beta-silicon carbide by rSCAN (remark: doubtful: it includes the strain energy of another functional's geometry) => total-energy difference E − E_Cm -815.9 meV/atom